{"formula": "monoclinic CrTiTe4", "sg": "C2/m", "xc": "r²SCAN+rVV10", "Ti quadrupolar coupling magnitude [MHz]": 13.5, "highest zero-field quadrupole resonance frequency of the Ti nuclei [MHz]": 2.88}